Computed values

HSE06 run on Cs4Ac3YTe8 (space group C2/m, monoclinic) (remark: doubtful: it includes the strain energy of another functional's geometry) finished: formation energy referenced to the P63/mmc phases of CsAcTe2 and CsYTe2 = 11.40 meV/atom